Computed values

We ran DD-PBE0 on HSE06 geometries on C in an interstitial position (Cᵢ) in diamond-cubic Ge (Fd3̄m, no. 227) (at the measured lattice, charge +1, spin 1/2, about C2v symmetry, nucleus: Ge with 4 Ge at 2.43 to 2.45 Å, 3.44 Å from the atom with the most spin, mean of 4 alike) (remark: the isotropic part lacks core polarization) and found that its isotropic ⁷³Ge hyperfine coupling a is -11.7 MHz and its axial ⁷³Ge hyperfine coupling b (A∥ = a + 2b) is -1.64 MHz. When a Si–vacancy defect pair (Si_Ge–Vac_Ge) in argutite (GeO₂) (charge -3, spin 1/2, about C1 symmetry, nucleus: Ge with 6 O at 1.85 to 1.96 Å, 3.66 Å from the atom with the most spin) is calculated with HSE06 (remark: the isotropic part lacks core polarization), the isotropic ⁷³Ge hyperfine coupling a is 1.32 MHz and the axial ⁷³Ge hyperfine coupling b (A∥ = a + 2b) is -0.04 MHz. When a Cr atom occupying a Si lattice site (Cr_Si) in zinc-blende SiGe (an ordered alloy, charge -1, spin 3/2, about C3v symmetry, nucleus: Ge with 3 Si at 2.36 to 2.37 Å and 1 Cr at 2.45 Å, 2.45 Å from the atom with the most spin) is calculated with r2SCAN on HSE06 geometries (remark: may be spin-contaminated; the isotropic part lacks core polarization), the isotropic ⁷³Ge hyperfine coupling a is 14.4 MHz and the axial ⁷³Ge hyperfine coupling b (A∥ = a + 2b) is 0.13 MHz.